Computed values

DFT-HSE06 gives a Ca dopant on a Ga site neighboring a Zn dopant on a Ga site in wurtzite GaN (#186) (charge -1, spin 1/2, about Cs symmetry, nucleus: N with 2 Ga at 1.92 Å, 1 Zn at 2.03 Å and 1 Ca at 2.23 Å, with the most spin) a ¹⁴N principal hyperfine coupling constant (smallest in magnitude) of -8.00 MHz, a ¹⁴N principal hyperfine coupling constant (middle by magnitude) of -8.15 MHz, a largest-magnitude principal value of the ¹⁴N hyperfine tensor of 100 MHz and a core-polarization contribution to the ¹⁴N isotropic hyperfine coupling constant of -36.7 MHz. DFT-HSE06 gives a C dopant on a B site neighboring a Mg dopant on a B site in BN (#216) (charge -1, spin 1/2, about C1 symmetry, nucleus: N with 3 B at 1.49 to 1.50 Å, 2.09 Å from the atom with the most spin) (remark: this charge is never the stable one) a ¹⁴N principal hyperfine coupling constant (smallest in magnitude) of 62.8 MHz, a ¹⁴N principal hyperfine coupling constant (middle by magnitude) of 62.8 MHz, a largest-magnitude principal value of the ¹⁴N hyperfine tensor of 92.8 MHz and a core-polarization contribution to the ¹⁴N isotropic hyperfine coupling constant of -8.84 MHz. DFT-HSE06 predicts that Hf on Al's site next to a vacancy of Al in wurtzite AlN (P63mc) (charge 0, spin 1, about Cs symmetry, nucleus: N with 3 Al at 1.87 to 1.89 Å, with the most spin, mean of 2 alike) has a ¹⁴N principal hyperfine coupling constant (smallest in magnitude) of -4.48 MHz, a ¹⁴N principal hyperfine coupling constant (middle by magnitude) of -4.59 MHz, a largest-magnitude principal value of the ¹⁴N hyperfine tensor of 52.3 MHz and a core-polarization contribution to the ¹⁴N isotropic hyperfine coupling constant of -18.8 MHz.